With r²SCAN ΔSCF on r²SCAN+rVV10 geometries, we obtain for a surface Hf atom (bonded to 6 O, and to Cl of the adsorbate; 3.5 Å below the adsorbate-free surface's top heavy atom) beside reacted Si2Cl6 (split into Cl5FSi2 (with F from the slab, on Hf) and Cl (on Hf)) on HfO$_2$ (amorphous, 6.7 surface F per nm²) (adsorbed at an areal density of 0.84/nm²) (remark: its lab check passed, but had no case like this; one small patch, and a learned potential made the glass; the surface is metastable, as it has a lower form; its calibration, in a metal, may not carry over; other products may be lower; less sure for a transition metal in a compound) a core-level Hf 4f7/2 binding energy (from the vacuum level of the adsorbate-free surface, calibrated to one measured line) of 22.25 eV.